Calculated properties

NbSn₂Ti₅ (space group I4/mmm) was studied in DFT (r2SCAN), where its reflectivity at 450 nm equals 50 %, its reflectivity at 550 nm equals 52 %, its reflectivity at 633 nm equals 56 % and its reflectivity at 650 nm equals 57 %.